NiRhMnSi (space group #216)
functional: PBEsol
formation energy per atom: -0.43 eV per atom

TaNbO5 (space group Pmm2), -1% uniaxial strain along [001]
functional: SevenNet-0+D3(BJ) (machine-learned potential)
volume per atom: 12.7 Å³/atom

Zn$_2$SeTe (space group #156)
functional: PET-OMAD-S (machine-learned potential)
frequency of the lowest Γ-point optical mode (negative values denote imaginary frequencies): 44.48 1/cm

Ti$_2$ZrBa$_3$O$_9$ (space group #123), under +4.5% shear between [110] and [001]
functional: r2SCAN
remark: doubtful
hole eff. mass (directional harmonic avg.): 1.317 m₀

Sr2PbZrO6 (space group P4/mmm)
functional: MACE-MPA-0 (machine-learned potential)
remark: without LO-TO splitting
maximum zone-center phonon frequency (no LO-TO splitting): 701 1/cm

TaSiCSn (space group #156), 5 GPa
functional: PBEsol
relative volume change: -3.365 %

GaIn$_2$Sb$_3$ (space group #44)
functional: LDA
formation energy per atom: -0.12 eV per atom

ZrHfGe$_2$O$_8$ (space group #82), uniaxial strain ε = -1% along [110]
functional: MACE-MPA-0 (machine-learned potential)
volume per atom: 10.7 Å³/atom

gamma-InSe (space group R3m), at 1.5 GPa
functional: vdW-DF2
volume per atom: 32.2 Å³/atom

HfSiGe$_2$ (space group #6)
functional: r²SCAN+SOC
remark: doubtful: it includes the strain energy of another functional's geometry
formation energy per atom: 0.10 eV per atom

molybdenum diselenide, two-dimensional (2D) nanosheet
functional: SCAN
remark: without LO-TO splitting
maximum zone-center phonon frequency (no LO-TO splitting): 350 1/cm

MnLiC$_2$O$_6$ (space group #155)
functional: PBE
density ρ: 2.980 g/cm³
average nearest-neighbor distance ⟨d$_{NN}$⟩: 1.469 Å
unit-cell parameter a: 4.648 Å
lattice parameter c: 16.26 Å
Mn-site bond length averaged over the 6 nearest neighbours: 2.074 Å

C15 ScAl2 (space group Fd-3m)
functional: vdW-DF-cx
formation energy per atom: -0.50 eV per atom
experiment: formation enthalpy -141.6 kJ/mol, or -0.4892 eV/atom (reaction calorimetry)

Sn$_5$Ge$_7$Si$_4$ (space group #156)
functional: PET-OMAD-S (machine-learned potential)
volume per atom: 25.4 Å³/atom

monoclinic lithium zirconate, -3% biaxial strain parallel to (001)
functional: PBE
remark: doubtful
hole eff. mass (directional harmonic avg.): 1.283 m₀

WHfO$_5$ (space group #107)
functional: PBEsol
computed E$_{gap}$: 1.48 eV